Computed values

The initial uptake of HfCl4 with no inhibitor on bare RuO2(110) versus amorphous SiO2 with 4.1 OH per nm² (precursor at 10 Pa) was studied in transition-state theory on rev-vdW-DF2//r²SCAN+rVV10 (no better than guessing on published processes) (remark: this method missed its lab check on sticking probabilities; first steps on ideal surfaces, not a film's selectivity; one patch of a glass that a learned potential made; the slab has a lower form; this approach missed its lab check on selectivity; uptake on RuO2(110) may be too high), where its decimal log of the ratio of uptake rates on RuO2(110) and on SiO2 at 150 °C equals 0.1, its decimal log of the ratio of uptake rates on RuO2(110) and on SiO2 at 250 °C equals 0.4 and its decimal log of the ratio of uptake rates on RuO2(110) and on SiO2 at 350 °C equals 1.0.